Calculated properties

- wurtzite AlN (space group No. 186), V(Al)-S(N), charge +1, spin 3/2, about Cs symmetry, nucleus: N with 3 Al at 1.88 to 1.90 Å, with the most spin, mean of 3 alike: PBEsol on HSE06 geometries (remark: the ground state is unsure) ¹⁴N Fermi contact hyperfine constant 7.28 MHz, dipolar hyperfine coupling T of ¹⁴N (A∥ = A_iso + 2T) 10.6 MHz, quadrupolar coupling constant CQ for nitrogen-14 4.61 MHz, N↑ − N↓ in the atom's Voronoi cell 0.708 electrons
- alpha-GaN, Sc(Ga)-Ca(Ga), charge 0, spin 1/2, about C1 symmetry, nucleus: N with 3 Ga at 1.96 to 1.99 Å and 1 Ca at 2.25 Å, with the most spin: DD-PBE0 on HSE06 geometries ¹⁴N Fermi contact hyperfine constant 25.6 MHz, dipolar hyperfine coupling T of ¹⁴N (A∥ = A_iso + 2T) 34.3 MHz, quadrupolar coupling constant CQ for nitrogen-14 3.57 MHz, N↑ − N↓ in the atom's Voronoi cell 0.722 electrons
- HfZrO₄ (space group No. 7), N(O)-C(O), polar orthorhombic phase, Hf and Zr in alternate (001) planes, charge 0, spin 1/2, on the O site with 2 Hf and 2 Zr at a mean 2.19 Å and the O site with 2 Hf and 2 Zr at a mean 2.19 Å, about C1 symmetry, nucleus: N with 1 C at 1.43 Å, 2 Zr at 2.15 to 2.17 Å and 2 Hf at 2.41 to 2.56 Å, part of the defect, 1.43 Å from the atom with the most spin: DD-PBE0 on HSE06 geometries ¹⁴N Fermi contact hyperfine constant 2.73 MHz, dipolar hyperfine coupling T of ¹⁴N (A∥ = A_iso + 2T) 7.97 MHz, N↑ − N↓ in the atom's Voronoi cell 0.164 electrons
- ferroelectric orthorhombic HfO₂, Hᵢ-N(O), charge -1, spin 1/2, on the O site with 3 Hf at a mean 2.10 Å, about C1 symmetry, nucleus: N with 1 H at 1.02 Å and 3 Hf at 2.09 to 2.24 Å, part of the defect, 3.46 Å from the atom with the most spin: DD-PBE0 on HSE06 geometries (remark: this charge is never the stable one; the electron may be partly the host's own) ¹⁴N Fermi contact hyperfine constant -0.13 MHz, dipolar hyperfine coupling T of ¹⁴N (A∥ = A_iso + 2T) 0.13 MHz, quadrupolar coupling constant CQ for nitrogen-14 2.50 MHz, N↑ − N↓ in the atom's Voronoi cell 0.001 electrons
- beta-Si₃N₄ (space group No. 176), Pd(Si) center, charge -3, spin 1/2, about C1 symmetry, nucleus: N with 2 Si at 1.65 Å and 1 Pd at 2.13 Å, 2.13 Å from the atom with the most spin: DFT-HSE06 ¹⁴N Fermi contact hyperfine constant 49.8 MHz, dipolar hyperfine coupling T of ¹⁴N (A∥ = A_iso + 2T) 7.05 MHz, quadrupolar coupling constant CQ for nitrogen-14 -2.01 MHz, η_EFG 0.13, N↑ − N↓ in the atom's Voronoi cell 0.145 electrons, s-projected spin magnetization within the atom's PAW sphere 0.018 electrons
- h-BN, V(B) center, at the measured lattice, charge 0, spin 1/2, about C2v symmetry, nucleus: N with 3 B at 1.45 to 1.46 Å, 4.42 Å from the atom with the most spin, mean of 2 alike: DFT-HSE06 (remark: may be spin-contaminated) ¹⁴N Fermi contact hyperfine constant -11.6 MHz, dipolar hyperfine coupling T of ¹⁴N (A∥ = A_iso + 2T) -2.48 MHz, quadrupolar coupling constant CQ for nitrogen-14 0.47 MHz, η_EFG 0.78, N↑ − N↓ in the atom's Voronoi cell -0.039 electrons, s-projected spin magnetization within the atom's PAW sphere -0.004 electrons
- MgO (space group Fm-3m), N on O's site next to interstitial H, charge -1, spin 1/2, about Cs symmetry, nucleus: N with 6 Mg at 2.03 to 2.06 Å, part of the defect, 3.43 Å from the atom with the most spin: DD-PBE0 on HSE06 geometries (remark: this charge is never the stable one) ¹⁴N Fermi contact hyperfine constant -0.34 MHz, dipolar hyperfine coupling T of ¹⁴N (A∥ = A_iso + 2T) 0.07 MHz, quadrupolar coupling constant CQ for nitrogen-14 -0.04 MHz, N↑ − N↓ in the atom's Voronoi cell -0.001 electrons